Computed values

With DFT (LDA), we obtain for the point defect O_{i}^0 in cadmium monosulfide (R3m) (in the sulfur-rich limit, using a cell of 40 atoms) (remark: doubtful: it includes the strain energy of another functional's geometry) a defect formation enthalpy ΔH_f of -0.45 eV.

With PET-OMat-S+D3(BJ) (machine-learned potential), we obtain for the point defect S_{In}^0 (site 3 of 4) in Ga4In4SSe7 (Cm) (48-atom supercell, referenced to the pure elements) a defect formation enthalpy ΔH_f of 1.85 eV.

Calculations on the point defect v_{Ti}^0 in AgCu4Ti (F-43m) (24-atom supercell, referenced to the pure elements) with MACE-MPA-0 (machine-learned potential) yield a defect formation enthalpy ΔH_f of 1.76 eV.

Calculations on the point defect H_{i}^0 in ordered CdS0.25Se0.75 (C2/m) (32-atom supercell, referenced to the pure elements) with DFT-PBEsol (remark: doubtful: it relaxed to a cell whose proportions differ from the given one's by over 8%) yield a defect formation enthalpy ΔH_f of 0.38 eV.